## GaN, complex of a Mn-for-Ga substitution and an O-for-N substitution, charge +1, spin 2, about Cs symmetry, nucleus: Mn with 3 N at 1.93 to 1.94 Å and 1 O at 2.15 Å, part of the defect and with the most spin
PBEsol on HSE06 geometries results
remark: not checked against measurements
manganese-55 quadrupolar coupling constant: 59.4 MHz